{"compound": "vanadium aluminium carbide", "space_group": "P63/mmc, No. 194", "system": "vacancy-mediated migration of lanthanum, substitutional on the Al site, paired with V_Al", "method": "PBEsol on r2SCAN geometries", "remark": "not checked against measurements; activation energies built on it missed their lab check", "migration barrier (within the (001) plane) [eV]": 1.34, "top of the highest hop in which the guest moves (above the lowest guest-vacancy pair) [eV]": 1.34}
{"compound": "vanadium(III) nitride", "space_group": "P-6m2, No. 187", "system": "magnesium interstitial migration", "method": "r2SCAN", "remark": "not checked against measurements", "migration barrier (along [001]) [eV]": 1.38, "migration barrier (in all three dimensions) [eV]": 1.41, "solution energy at the highest saddle (against bulk Mg) [eV]": 11.63}
{"compound": "trimolybdenum silicide", "space_group": "Pm-3n, No. 223", "system": "tantalum interstitial migration", "method": "optB86b-vdW on r2SCAN geometries", "remark": "not checked against measurements", "migration barrier (in all three dimensions) [eV]": 1.97, "solution energy at the highest saddle (against bulk Ta) [eV]": 8.84, "energy of the true interstitial above the lowest form, where it takes a host atom's site [eV]": 1.48, "migration barrier as a true interstitial, never resting on a host atom's site [eV]": 0.96}
{"compound": "titanium monosilicide", "space_group": "Pnma, No. 62", "system": "vacancy-mediated migration of scandium, substituting for Ti, with an Ti vacancy partner, cell setting b < c < a", "method": "RPBE on r2SCAN geometries", "remark": "not checked against measurements; activation energies built on it missed their lab check", "migration barrier (along [010]) [eV]": 2.99, "upper bound on the migration barrier (in all three dimensions) [eV]": 3.40, "top of the highest hop in which the guest moves (above the lowest guest-vacancy pair) [eV]": 2.92}
{"compound": "IrAl", "space_group": "Pm-3m, No. 221", "system": "vacancy-mediated migration of niobium, substitutional on the Ir site, paired with V_Ir", "method": "r2SCAN", "remark": "not checked against measurements; the ideal crystal is unstable in this method; an upper bound; activation energies built on it missed their lab check", "migration barrier (in all three dimensions) [eV]": 5.12, "top of the highest hop in which the guest moves (above the lowest guest-vacancy pair) [eV]": 3.38}
{"compound": "trinickel silicide", "space_group": "Pm-3m, No. 221", "system": "sodium interstitial migration", "method": "r2SCAN", "remark": "not checked against measurements", "migration barrier (in all three dimensions) [eV]": 1.67, "solution energy at the highest saddle (against bulk Na) [eV]": 7.87}
{"compound": "diffusion of the pair of substitutional As and a vacancy on Si sites along the coincidence interface of tetragonal MoSi2(110) with Ti-terminated TiN(111)", "system": "4:9 surface unit cells, twist angle 0.1°, in-plane strain in TiN of 0.9% and 0.6%", "method": "r2SCAN", "remark": "this method missed its lab check; an idealized interface", "migration barrier (along [-111]) [eV]": 2.51, "migration barrier (in the plane, perpendicular to [-111]) [eV]": 2.51, "migration barrier in the easiest direction minus the bulk's [eV]": 1.60, "migration barrier in the easiest direction minus the bulk's, plus the segregation energy [eV]": 0.30}
{"compound": "molybdenum monophosphide", "space_group": "P-6m2, No. 187", "system": "vacancy-mediated migration of iron, substitutional on the Mo site, paired with V_Mo", "method": "optB86b-vdW on r2SCAN geometries", "remark": "not checked against measurements; activation energies built on it missed their lab check", "migration barrier (within the (001) plane) [eV]": 3.77, "upper bound on the migration barrier (in all three dimensions) [eV]": 5.28, "top of the highest hop in which the guest moves (above the lowest guest-vacancy pair) [eV]": 1.75}